First-principles data

amorphous InGaZnO₄ quenched at 270 K/ps, O atom (neighbours Ga at 1.90 Å (which has 5 O), Zn at 1.98 Å (4 O), Zn at 2.05 Å (4 O), In at 2.19 Å (5 O)), non-defective cell, melt-quench realization 1, spectrum broadened by 1 eV, photon energies calibrated using the experimental ZnO peak by r2SCAN with half a core hole (remark: such values missed their lab check; a learned potential made the glass) -> leading-edge position of the O K-edge XAS at σ_abs = 0.25 Mb 532.11 eV, centroid energy of the O K-edge absorption spectrum between 528 and 548 eV 538.92 eV, 1st peak energy in O K-XANES (of 3 peaks) 534.5 eV, absorption peak position E_peak at the O K edge (peak 2 of 3) 536.6 eV, oxygen K-edge NEXAFS peak position (3rd peak out of 3) 539.3 eV
a-In-Ga-O (cation ratio In:Ga = 3:1), O atom (neighbours In at 2.09 Å (which has 6 O), In at 2.12 Å (6 O), In at 2.18 Å (6 O), In at 2.31 Å (5 O)), non-defective cell, melt-quench realization 1, spectrum broadened by 1 eV, photon energies calibrated using the experimental ZnO peak by LAK with a full core hole on r2SCAN geometries (remark: such values missed their lab check; a learned potential made the glass) -> leading-edge position of the O K-edge XAS at σ_abs = 0.25 Mb 531.96 eV, centroid energy of the O K-edge absorption spectrum between 528 and 548 eV 538.36 eV, 1st peak energy in O K-XANES (of 2 peaks) 533.8 eV, absorption peak position E_peak at the O K edge (peak 2 of 2) 538.6 eV
In-Ga-Zn oxide (amorphous, 2:1:1 metal atomic ratio), O atom (neighbours Zn at 1.94 Å (which has 4 O), In at 2.05 Å (6 O), In at 2.11 Å (6 O)), non-defective cell, melt-quench realization 4, spectrum broadened by 1 eV, photon energies calibrated using the experimental ZnO peak by r2SCAN with half a core hole (remark: such values missed their lab check; a learned potential made the glass) -> leading-edge position of the O K-edge XAS at σ_abs = 0.25 Mb 530.89 eV, centroid energy of the O K-edge absorption spectrum between 528 and 548 eV 538.87 eV, 1st peak energy in O K-XANES (of 3 peaks) 533.5 eV, absorption peak position E_peak at the O K edge (peak 2 of 3) 537.4 eV, oxygen K-edge NEXAFS peak position (3rd peak out of 3) 542.5 eV
In-Ga-Zn oxide (amorphous, 4:2:3 metal atomic ratio), O atom (neighbours Zn at 2.06 Å (which has 4 O), In at 2.14 Å (6 O), In at 2.15 Å (6 O), In at 2.20 Å (5 O)), non-defective cell, melt-quench realization 1, spectrum broadened by 1 eV, photon energies calibrated using the experimental ZnO peak by LAK with a full core hole on r2SCAN geometries (remark: such values missed their lab check; a learned potential made the glass) -> leading-edge position of the O K-edge XAS at σ_abs = 0.25 Mb 531.63 eV, centroid energy of the O K-edge absorption spectrum between 528 and 548 eV 538.47 eV, 1st peak energy in O K-XANES (of 5 peaks) 533.3 eV, absorption peak position E_peak at the O K edge (peak 2 of 5) 536.0 eV, oxygen K-edge NEXAFS peak position (3rd peak out of 5) 538.3 eV, oxygen K-edge absorption peak energy (4th of 5 peaks) 541.3 eV
amorphous In-Ga-Zn oxide (In:Ga:Zn = 1:3:2), O atom (neighbours Ga at 1.85 Å (which has 4 O), Ga at 1.88 Å (4 O), In at 2.12 Å (5 O); 2.57 Å from the defect) at an O vacancy (charge 0; the missing O was bonded to 1 In, 1 Ga and 1 Zn; nearest metals Zn at 1.5 Å, Ga at 1.6 Å, In at 2.5 Å, Ga at 3.1 Å and Ga at 3.1 Å), 1 eV broadening, energy scale calibrated to ZnO's measured peak by LAK with a full core hole on r2SCAN geometries (remark: such values missed their lab check; a learned potential made the glass) -> leading-edge position of the O K-edge XAS at σ_abs = 0.25 Mb 531.95 eV, centroid energy of the O K-edge absorption spectrum between 528 and 548 eV 538.67 eV, 1st peak energy in O K-XANES (of 4 peaks) 533.4 eV, absorption peak position E_peak at the O K edge (peak 2 of 4) 535.2 eV, oxygen K-edge NEXAFS peak position (3rd peak out of 4) 537.7 eV, oxygen K-edge absorption peak energy (4th of 4 peaks) 547.3 eV
In-Ga-Zn oxide (amorphous, 2:1:2 metal atomic ratio), O atom (neighbours Zn at 1.92 Å (which has 4 O), Zn at 1.94 Å (4 O), In at 2.01 Å (4 O); 3.12 Å from the defect) at an O vacancy (charge +2; the missing O was bonded to 3 In; nearest metals In at 2.5 Å, In at 2.5 Å, In at 2.5 Å, In at 3.3 Å and Zn at 3.4 Å), smeared by 1 eV, energy axis anchored to the peak position measured for ZnO by r2SCAN with half a core hole (remark: such values missed their lab check; a learned potential made the glass; includes a lasting rearrangement of the glass) -> leading-edge position of the O K-edge XAS at σ_abs = 0.25 Mb 530.07 eV, centroid energy of the O K-edge absorption spectrum between 528 and 548 eV 538.36 eV, energy position E_max of the only O K-edge XAS maximum 537.0 eV
In-Ga-Zn oxide (amorphous, 1:2:1 metal atomic ratio), O atom (neighbours Ga at 1.85 Å (which has 4 O), Ga at 1.87 Å (4 O), In at 2.14 Å (5 O)), non-defective cell, melt-quench realization 1, spectrum broadened by 1 eV, photon energies calibrated using the experimental ZnO peak by LAK with a full core hole on r2SCAN geometries (remark: such values missed their lab check; a learned potential made the glass) -> leading-edge position of the O K-edge XAS at σ_abs = 0.25 Mb 532.68 eV, centroid energy of the O K-edge absorption spectrum between 528 and 548 eV 538.27 eV, energy position E_max of the only O K-edge XAS maximum 535.8 eV
a-In-Zn-O (cation ratio In:Zn = 1:1), O atom (neighbours Zn at 1.93 Å (which has 4 O), In at 2.04 Å (5 O), In at 2.13 Å (6 O)), non-defective cell, melt-quench realization 1, spectrum broadened by 1 eV, photon energies calibrated using the experimental ZnO peak by LAK with a full core hole on r2SCAN geometries (remark: such values missed their lab check; a learned potential made the glass) -> leading-edge position of the O K-edge XAS at σ_abs = 0.25 Mb 531.23 eV, centroid energy of the O K-edge absorption spectrum between 528 and 548 eV 538.35 eV, 1st peak energy in O K-XANES (of 4 peaks) 532.9 eV, absorption peak position E_peak at the O K edge (peak 2 of 4) 534.8 eV, oxygen K-edge NEXAFS peak position (3rd peak out of 4) 537.1 eV, oxygen K-edge absorption peak energy (4th of 4 peaks) 538.8 eV
amorphous In2O3, O atom (neighbours In at 2.09 Å (which has 6 O), In at 2.15 Å (6 O), In at 2.18 Å (6 O), In at 2.32 Å (6 O)), defect-free, quenched sample 2, 1 eV broadening, energy scale calibrated to ZnO's measured peak by r2SCAN with half a core hole (remark: such values missed their lab check; a learned potential made the glass) -> leading-edge position of the O K-edge XAS at σ_abs = 0.25 Mb 531.30 eV, centroid energy of the O K-edge absorption spectrum between 528 and 548 eV 538.43 eV, 1st peak energy in O K-XANES (of 3 peaks) 534.0 eV, absorption peak position E_peak at the O K edge (peak 2 of 3) 538.7 eV, oxygen K-edge NEXAFS peak position (3rd peak out of 3) 547.1 eV
In-Ga-Zn oxide (amorphous, 3:1:2 metal atomic ratio), O atom (neighbours Zn at 1.96 Å (which has 4 O), In at 2.07 Å (5 O), In at 2.34 Å (6 O)), non-defective cell, melt-quench realization 3, spectrum broadened by 1 eV, photon energies calibrated using the experimental ZnO peak by LAK with a full core hole on r2SCAN geometries (remark: such values missed their lab check; a learned potential made the glass) -> leading-edge position of the O K-edge XAS at σ_abs = 0.25 Mb 530.71 eV, centroid energy of the O K-edge absorption spectrum between 528 and 548 eV 538.02 eV, 1st peak energy in O K-XANES (of 3 peaks) 532.8 eV, absorption peak position E_peak at the O K edge (peak 2 of 3) 536.3 eV, oxygen K-edge NEXAFS peak position (3rd peak out of 3) 543.1 eV
In-Ga-Zn oxide (amorphous, 1:3:6 metal atomic ratio), O atom (neighbours Ga at 1.89 Å (which has 5 O), Zn at 1.99 Å (4 O), In at 2.13 Å (6 O), In at 2.48 Å (6 O)), non-defective cell, melt-quench realization 4, spectrum broadened by 1 eV, photon energies calibrated using the experimental ZnO peak by r2SCAN with half a core hole (remark: such values missed their lab check; a learned potential made the glass) -> leading-edge position of the O K-edge XAS at σ_abs = 0.25 Mb 531.66 eV, centroid energy of the O K-edge absorption spectrum between 528 and 548 eV 538.92 eV, 1st peak energy in O K-XANES (of 3 peaks) 533.9 eV, absorption peak position E_peak at the O K edge (peak 2 of 3) 537.4 eV, oxygen K-edge NEXAFS peak position (3rd peak out of 3) 540.7 eV
In-Ga-Zn oxide (amorphous, 5:1:3 metal atomic ratio), O atom (of a hydroxyl; neighbours In at 2.21 Å (which has 6 O), In at 2.33 Å (6 O), In at 2.44 Å (5 O); H at 1.005 Å; 1.01 Å from the defect) at interstitial H (charge +1; as a hydroxyl; nearest metals In at 2.5 Å, In at 2.6 Å, In at 2.7 Å, In at 2.7 Å and In at 3.0 Å), smeared by 1 eV, energy axis anchored to the peak position measured for ZnO by r2SCAN with a full core hole (remark: such values missed their lab check; a learned potential made the glass) -> leading-edge position of the O K-edge XAS at σ_abs = 0.25 Mb 532.72 eV, centroid energy of the O K-edge absorption spectrum between 528 and 548 eV 538.89 eV, 1st peak energy in O K-XANES (of 2 peaks) 534.2 eV, absorption peak position E_peak at the O K edge (peak 2 of 2) 539.0 eV